Task: estimate the rev-vdW-DF2 result for the reaction Al(N(CH3)2)2(Me-amd)* → Al(N(CH3)2)2* + Me-amd* on Al/Ru-terminated RuAl(110) (Me-amd: N,N'-dimethylacetamidinate).
Answer: Al-N distance in the transition state (breaking bond) 2.32 Å, magnitude of the transition state's imaginary frequency (rigid slab) 113 cm-1, net Bader charge on the adsorbate in the transition state 0.07 e and zero-point correction to the forward barrier 0.03 eV